Computed values

AlLuLa2O6 in P21/c, #14, spin-restricted; r²SCAN; volume 13 Å³ per atom
Fe2TlNa3O6 in C2/m, #12; r2SCAN+U; volume 12 Å³ per atom
BeCo2Ti in Fm-3m, #225; GGA-PBEsol; volume 11 Å³ per atom
InYRa2O5 in P21/m, #11; r²SCAN; volume 19 Å³ per atom
Au3Cs4F in I-4m2, #119; r2SCAN+rVV10; volume 36 Å³ per atom
Be3CsSeI5 in C2, #5; r2SCAN+rVV10; volume 33 Å³ per atom
InGe3Te in P-3m1; r2SCAN+rVV10; volume 28 Å³ per atom
CrTiB in P-62m, #189; r²SCAN; volume 11 Å³ per atom
PdO2H in P21, #4; HSE; volume 9 Å³ per atom
potassium strontium sulfate (K2Sr(SO4)2) in R-3m, #166; r2SCAN+rVV10; volume 13 Å³ per atom
Na4Ra2SnAs4 in P63cm; r2SCAN+rVV10; volume 31 Å³ per atom
WNiN2 in P-6m2, #187; GGA-PBE; volume 11 Å³ per atom